amorphous SiO2 with 4.1 OH per nm², band of the bend of OH bonded to Si (the 4th highest in wavenumber of 4 such; 4 modes per cell) at the reacting site before the step O-H* + HfCl4 → O-HfCl3* + HCl, 1.5 nm² cell by r²SCAN+rVV10 (remark: not checked against measurements; one small patch, and a learned potential made the glass) => out-of-plane IR intensity per cell 130 km/mol
polar o-HfO2 co-doped with cation-site Nb (3.12%) and anion-site N (1.56%), no applied stress, random alloy modelled by one Hf31NbO63N SQS, single-domain, axis convention: 1 the longest axis, 3 parallel to P on the fluorite-referenced branch by LDA (remark: not checked against measurements) => elastic stiffness coefficient c44 (Voigt notation) 96 GPa, elastic stiffness coefficient c55 (Voigt notation) 102 GPa, elastic stiffness coefficient c66 (Voigt notation) 143 GPa
InGaZnO4 quenched into the amorphous state at 3 K ps⁻¹, Ga atom (neighbours O at 1.78, 1.80 and 1.81 Å; nearest metal Ga at 2.58 Å; 1.83 Å from the defect) at an O vacancy (charge +1; the missing O was bonded to 3 Ga; nearest metals Ga at 1.8 Å, Ga at 2.0 Å, Ga at 2.4 Å, Ga at 2.8 Å and Zn at 3.4 Å) by LAK on r²SCAN geometries (remark: a learned potential made the glass; this form is never the stable one in HSE06) => spin-up minus spin-down s-electron count in the atomic PAW sphere 0.009 electrons, p component of the local spin magnetization in the PAW sphere 0.054 electrons, atomic d spin population ρd within the PAW radius 0.027 electrons
m-HfO2, pair made of H at an interstitial site and N at an interstitial site, M_tot = 1 μ_B at q = +1, M_tot = 0 μ_B at q = 0, metastable state at q = 0 by DD-r²SCAN (remark: one charge is never the lowest (negative U); such values missed their lab check) => PL band width W(0 K) for electron capture by the +1 state 0.61 eV